IrCu2Al intermetallic [P2/m] / HSE06 / electronic DOS in a window of about ±0.2 eV centered on the Fermi energy: 0.270 states/eV per atom / average Fermi velocity: 7.966 10⁵ m/s
B2 ruthenium aluminide [Pm-3m], -0.5% (110) biaxial strain / vdW-DF-cx / electronic DOS in a window of about ±0.2 eV centered on the Fermi energy: 0.796 states/eV per atom / average Fermi velocity: 5.548 10⁵ m/s / E(ε) − E(0): 0.851 meV/atom / average in-plane stress (σxx + σyy)/2 (tensile > 0): -2.070 GPa
hcp cadmium metal [P63/mmc], under uniaxial strain of -2.25% in the [11-20] direction, other dimensions fixed / rSCAN / electronic DOS in a window of about ±0.2 eV centered on the Fermi energy: 0.260 states/eV per atom / E(ε) − E(0): 3.664 meV/atom / axial stress under uniaxial loading (tensile positive): -2.306 GPa
Hg1 Mn1 Se1 Te1 [P3m1] / r2SCAN (remark: not the ground state) / electronic DOS in a window of about ±0.2 eV centered on the Fermi energy: 0.028 states/eV per atom / spin polarisation near the Fermi level: 60.47 % / largest atomic spin magnetic moment: 4.546 μB
ZrTiPd intermetallic [I4mm] / MS2 / electronic DOS in a window of about ±0.2 eV centered on the Fermi energy: 0.841 states/eV per atom / average Fermi velocity: 3.186 10⁵ m/s
Ti2RhPtAl2 intermetallic [P-6m2] / r2SCAN / electronic DOS in a window of about ±0.2 eV centered on the Fermi energy: 0.572 states/eV per atom / VRH shear modulus G: 42.64 GPa / VRH Young's modulus: 118.1 GPa / elastic modulus C11: 298.7 GPa / elastic modulus C12: 146.3 GPa / elastic modulus C13: 108.4 GPa
2H-niobium diselenide, +4.5% (0001) biaxial strain / HISS / electronic DOS in a window of about ±0.2 eV centered on the Fermi energy: 0.890 states/eV per atom
Zr2AlIn intermetallic [I4/mmm] / r2SCAN / electronic DOS in a window of about ±0.2 eV centered on the Fermi energy: 0.620 states/eV per atom / average Fermi velocity: 4.809 10⁵ m/s / intraband plasma frequency ωp (isotropic average): 4.614 eV / ωp (basal plane): 5.007 eV / ωp ∥ c: 3.707 eV / ρ0λ averaged over transport directions: 13.11 10⁻¹⁶ Ω m²
Ta2Sn intermetallic [I4/mmm] / PBEsol / electronic DOS in a window of about ±0.2 eV centered on the Fermi energy: 0.450 states/eV per atom / average Fermi velocity: 5.039 10⁵ m/s / intraband plasma frequency ωp (isotropic average): 4.300 eV / ωp (basal plane): 4.092 eV / ωp ∥ c: 4.689 eV / ρ0λ averaged over transport directions: 16.02 10⁻¹⁶ Ω m²
zirconium niobium nitride (Zr2NbN3) [Immm] / HSE06 / electronic DOS in a window of about ±0.2 eV centered on the Fermi energy: 0.272 states/eV per atom
calcium lanthanum indium nitride (CaLa2InN) [P4/mmm] / r²SCAN+SOC / electronic DOS in a window of about ±0.2 eV centered on the Fermi energy: 0.341 states/eV per atom
titanium copper antimonide (TiCu2Sb) [P4/mmm] / HSE06 / electronic DOS in a window of about ±0.2 eV centered on the Fermi energy: 0.331 states/eV per atom / average Fermi velocity: 6.159 10⁵ m/s / VRH shear modulus G: 61.73 GPa / VRH Young's modulus: 158.5 GPa / elastic modulus C11: 208.8 GPa / elastic modulus C12: 109.4 GPa
Zr4AlC2As [P-6m2] / PBEsol / electronic DOS in a window of about ±0.2 eV centered on the Fermi energy: 0.516 states/eV per atom / VRH shear modulus G: 86.19 GPa / VRH Young's modulus: 215.8 GPa / elastic modulus C11: 240.9 GPa / elastic modulus C12: 89.85 GPa / elastic modulus C13: 99.32 GPa
Al2ScSn [P4/mmm] / WC+SOC / electronic DOS in a window of about ±0.2 eV centered on the Fermi energy: 0.536 states/eV per atom
CsCl-type nickel monoaluminide, +2.25% shear deformation between [001] and [110] / HSEsol / electronic DOS in a window of about ±0.2 eV centered on the Fermi energy: 0.294 states/eV per atom / average Fermi velocity: 9.734 10⁵ m/s / E(ε) − E(0): 2.300 meV/atom / shear stress component: 2.866 GPa
Ta7Mo intermetallic [Cmmm], -0.8% (010) biaxial strain / WC / electronic DOS in a window of about ±0.2 eV centered on the Fermi energy: 1.186 states/eV per atom
TiPdZnAl intermetallic [F-43m] / PBEsol / electronic DOS in a window of about ±0.2 eV centered on the Fermi energy: 0.521 states/eV per atom / average Fermi velocity: 3.918 10⁵ m/s / VRH shear modulus G: 40.47 GPa / VRH Young's modulus: 111.2 GPa / elastic modulus C11: 161.3 GPa / elastic modulus C12: 138.8 GPa
potassium palladium phosphide (KPd2P2) [I4/mmm] / HISS / electronic DOS in a window of about ±0.2 eV centered on the Fermi energy: 0.295 states/eV per atom
C1 Ge3 Si2 [P3m1], +2.4% (11-20) biaxial strain / r2SCAN / electronic DOS in a window of about ±0.2 eV centered on the Fermi energy: 0.064 states/eV per atom / E(ε) − E(0): 13.62 meV/atom / average in-plane stress (σxx + σyy)/2 (tensile > 0): 4.822 GPa
CuGa2Te4 [P-42m] / PBEsol / electronic DOS in a window of about ±0.2 eV centered on the Fermi energy: 0.486 states/eV per atom / VRH shear modulus G: 16.08 GPa / VRH Young's modulus: 42.39 GPa / elastic modulus C11: 53.80 GPa / elastic modulus C12: 34.45 GPa / elastic modulus C13: 30.05 GPa
HfTe2 (hafnium ditelluride) [P63mc], +2% (0001) biaxial strain / rVV10 / electronic DOS in a window of about ±0.2 eV centered on the Fermi energy: 0.240 states/eV per atom / E(ε) − E(0): 6.232 meV/atom / average in-plane stress (σxx + σyy)/2 (tensile > 0): 1.503 GPa
PdAuZn [Cm], -2.25% biaxial strain in the (001) plane, other dimensions held / PBEsol / electronic DOS in a window of about ±0.2 eV centered on the Fermi energy: 0.212 states/eV per atom / E(ε) − E(0): 19.00 meV/atom / average in-plane stress (σxx + σyy)/2 (tensile > 0): -9.656 GPa
PdCoO2 delafossite / HSE06 / electronic DOS in a window of about ±0.2 eV centered on the Fermi energy: 0.079 states/eV per atom
ScTiCu4Al2 [P4/mmm] / optB88-vdW / electronic DOS in a window of about ±0.2 eV centered on the Fermi energy: 0.310 states/eV per atom
NbZr3 [Pmm2] / LDA / electronic DOS in a window of about ±0.2 eV centered on the Fermi energy: 1.170 states/eV per atom / average Fermi velocity: 3.491 10⁵ m/s
TiAgCu4 intermetallic [F-43m] / r²SCAN+SOC / electronic DOS in a window of about ±0.2 eV centered on the Fermi energy: 0.656 states/eV per atom
ScW intermetallic [P4/nmm], keeping the TiW lattice / r2SCAN / electronic DOS in a window of about ±0.2 eV centered on the Fermi energy: 0.725 states/eV per atom / average Fermi velocity: 4.019 10⁵ m/s / intraband plasma frequency ωp (isotropic average): 4.967 eV / ωp (basal plane): 5.443 eV / ωp ∥ c: 3.841 eV / ρ0λ averaged over transport directions: 10.57 10⁻¹⁶ Ω m²
CdRh2In [Fm-3m] / LDA / electronic DOS in a window of about ±0.2 eV centered on the Fermi energy: 0.349 states/eV per atom / average Fermi velocity: 6.148 10⁵ m/s
Al3Zr (zirconium trialuminide) [P4/mmm], keeping the Mg3Zr lattice / HSE06 / electronic DOS in a window of about ±0.2 eV centered on the Fermi energy: 0.582 states/eV per atom / average Fermi velocity: 5.619 10⁵ m/s
barium copper phosphide (BaCu4P2) [R-3m] / r²SCAN+SOC / electronic DOS in a window of about ±0.2 eV centered on the Fermi energy: 0.234 states/eV per atom
ZrTaNb2 intermetallic [Fm-3m] / revTPSS / electronic DOS in a window of about ±0.2 eV centered on the Fermi energy: 1.706 states/eV per atom / average Fermi velocity: 4.418 10⁵ m/s
Nb1 S1 Se3 W1 [P3m1], +1.6% equibiaxial strain in (0001), other strain components zero / r²SCAN+rVV10 / electronic DOS in a window of about ±0.2 eV centered on the Fermi energy: 0.520 states/eV per atom